Simulation summary

Ag5Al2 (space group C2/c)
functional: DFT (r2SCAN)
Ag–Al nearest-neighbor distance: 2.77 Å

Cm$_{5}$O$_{4}$(SeO$_{3}$)$_{2}$Cl$_{3}$ (space group C2/m, no. 12)
functional: DFT (r2SCAN)
Se–O nearest-neighbor distance: 1.67 Å
shortest Cm–O bond length: 2.28 Å
shortest Cm–Cl bond length: 2.90 Å

Li4Y3US8 (space group R-3m)
functional: DFT (r2SCAN)
Li–S nearest-neighbor distance: 2.71 Å
Y–S nearest-neighbor distance: 2.74 Å
U–S nearest-neighbor distance: 2.78 Å

CrTeBr (space group P3m1, no. 156)
functional: r2SCAN+rVV10
Cr–Br nearest-neighbor distance: 2.65 Å
Cr–Te nearest-neighbor distance: 2.68 Å

HgTcF$_{6}$ (space group C2/m, no. 12)
functional: r2SCAN+rVV10
Tc–F nearest-neighbor distance: 1.93 Å
Hg–F nearest-neighbor distance: 2.23 Å

Ba$_{6}$RhAg$_{2}$As (space group P2$_{1}$/c, no. 14)
functional: DFT (r2SCAN)
Ba–Rh nearest-neighbor distance: 3.06 Å
Ba–As nearest-neighbor distance: 3.22 Å
Ba–Ag nearest-neighbor distance: 3.47 Å

Ca$_{2}$RhIrGa (space group Imm2, no. 44)
functional: DFT (r2SCAN)
Ir–Ga nearest-neighbor distance: 2.51 Å
Rh–Ga nearest-neighbor distance: 2.53 Å
Ca–Rh nearest-neighbor distance: 3.00 Å

Na$_{3}$Ho$_{3}$HfS$_{8}$ (space group R-3m, no. 166)
functional: DFT (r2SCAN)
Hf–S nearest-neighbor distance: 2.58 Å
Ho–S nearest-neighbor distance: 2.71 Å
Na–S nearest-neighbor distance: 2.89 Å

KCaScBr$_{6}$ (space group P-31c, no. 163)
functional: r2SCAN+rVV10
Sc–Br nearest-neighbor distance: 2.66 Å
Ca–Br nearest-neighbor distance: 2.87 Å
K–Br nearest-neighbor distance: 3.22 Å

Ca$_{3}$InSb$_{2}$N (space group Immm, no. 71)
functional: r2SCAN+rVV10
In–N nearest-neighbor distance: 2.30 Å
Ca–N nearest-neighbor distance: 2.35 Å
Ca–Sb nearest-neighbor distance: 3.20 Å

Sc$_{4}$SnAsSe$_{2}$ (space group P2/m, no. 10)
functional: DFT (r2SCAN)
Sc–As nearest-neighbor distance: 2.74 Å
Sc–Se nearest-neighbor distance: 2.76 Å
Sc–Sn nearest-neighbor distance: 2.81 Å

HfI$_{2}$Br$_{2}$ (space group P2/c, no. 13)
functional: r2SCAN+rVV10
Hf–Br nearest-neighbor distance: 2.47 Å
Hf–I nearest-neighbor distance: 2.85 Å

FeNbO$_{4}$ (ferric niobate) (space group Pna2$_{1}$, no. 33)
functional: r2SCAN+U
Nb–O nearest-neighbor distance: 1.89 Å
Fe–O nearest-neighbor distance: 1.91 Å

Cs$_{3}$Ag$_{2}$CuF$_{9}$ (space group P-3m1, no. 164)
functional: DFT (r2SCAN)
Cu–F nearest-neighbor distance: 1.95 Å
Ag–F nearest-neighbor distance: 2.23 Å
Cs–F nearest-neighbor distance: 3.05 Å

LaCoC2 (space group Cc)
functional: DFT (r2SCAN)
smallest carbon–carbon separation d$_{min}$: 1.36 Å
Co–C nearest-neighbor distance: 1.95 Å
La–C nearest-neighbor distance: 2.74 Å

CaYCuAs2 (space group P63mc)
functional: DFT (r2SCAN)
Cu–As nearest-neighbor distance: 2.40 Å
Y–As nearest-neighbor distance: 2.85 Å
Ca–As nearest-neighbor distance: 2.95 Å